DFT results

We ran r²SCAN+rVV10 on C₂H₄CdCl₂N₄ in P2₁/c, monoclinic and found that its distance to the next valence band is 0.00 eV. When SrFeCmHfO₆ in F-43m, cubic is calculated with r²SCAN+U shifted to the HSE06 gap, the refractive index at long wavelengths is 2.12, the electronic permittivity is 4.49, the refractive index at 589 nm is 2.17, the Abbe number is 28, the onset of direct absorption at 1 per μm is 3.81 eV and the theoretical onset above band gap is 0.08 eV. When Rb6InP3S14 in C2/c is calculated with r²SCAN+rVV10, the nearest neighbours (P–S) is 2.00 Å, the nearest neighbours (S–S) is 2.06 Å, the nearest neighbours (In–S) is 2.59 Å and the nearest neighbours (Rb–S) is 3.18 Å. We ran r2SCAN on CsCl-type TcV and found that its states at the Fermi level per eV per atom of its element (V 3d) is 0.34 and its states at the Fermi level per eV per atom of its element (Tc 4d) is 0.17. When Mg2Rh5B4 in Fmmm is calculated with r2SCAN, the permittivity at 633 nm (ε1) is 0.00 and the permittivity at 633 nm (ε2) is 17. When C₄H₈Cl₃NO in Cc, monoclinic is calculated with r²SCAN+rVV10 shifted to the HSE06 gap, the onset of direct absorption at 1 per μm is 5.42 eV, the theoretical onset above band gap is 0.17 eV, the onset of direct absorption at 10 per μm is 6.43 eV, the direct absorption at 589 nm is 0.00 per μm and the efficiency of an ideal solar cell 0.5 μm thick by direct absorption is 0.0 %. When the 155Gd Mössbauer parameters of Ba₂GdO₆Ta in C2/m, monoclinic is calculated with r2SCAN, the isomer shift against a source in SmPd3 (Gd) is 0.45 mm/s, the quadrupole coupling (Gd) is -0.83 mm/s, the field gradient Vzz (Gd) is -1.89 ×10²¹ V/m² and the field gradient's asymmetry (Gd) is 0.94. When NbZn₂ in P6₃/mmc, hexagonal is calculated with r2SCAN, the resistivity times mean free path along worst axis is 34.0 ×10⁻¹⁶ Ω m².